crystal  theory  remark  E$_{th}$ (thermochemical, 0 K) [eV]
dissociation of an isolated BH$_{2}$(PH$_{3}$) molecule into BH(PH$_{3}$) and H⁻ upon capture of a free electron  r²SCAN-D4//ωB97X-D3(BJ)  not checked against measurements  3.35
gas-phase ion-pair formation e⁻ + Ta(NtBu)H → TaH⁻ + NtBu⁺ (rearranged) + e⁻  PBE0-D3(BJ)//ωB97X-D3(BJ)  not checked against measurements; a ground state's spin is unsure; lacks the spin-orbit correction  11.18
gas-phase electron-impact dissociative ionization LaI$_{2}$ + e⁻ → I⁺ + LaI + 2e⁻  PBE0-D3(BJ)//ωB97X-D3(BJ)  not checked against measurements; includes a large, rough spin-orbit shift; a ground state's spin is unsure  14.18
gas-phase EI fragmentation WF$_{4}$Cl$_{2}$ + e⁻ → [WF$_{3}$Cl$_{2}$]⁺ + F + 2e⁻  PBE0-D3(BJ)//ωB97X-D3(BJ)  not checked against measurements  13.02
gas-phase dissociative electron attachment e⁻ + AlMe2Ph → AlMePh + CH3⁻  CCSD(T)//ωB97X-D3(BJ)  not checked against measurements  3.52
the gas-phase dissociative ionization e⁻ + SnMe3(SMe) → SnMe2(SMe) + CH3⁺ + 2 e⁻  PBE0-D3(BJ)//ωB97X-D3(BJ)  not checked against measurements  12.77
gas-phase dissociative ionization e⁻ + GeMe2Cl → GeMe2 + Cl⁺ + 2 e⁻  PBE0-D3(BJ)//ωB97X-D3(BJ)  not checked against measurements; a structure keeps a stray imaginary mode  16.23
the gas-phase ion-pair formation e⁻ + In(SiCl3)Cl2 → InCl2⁻ + SiCl3⁺ + e⁻  ωB97M-V//ωB97X-D3(BJ)  not checked against measurements  7.02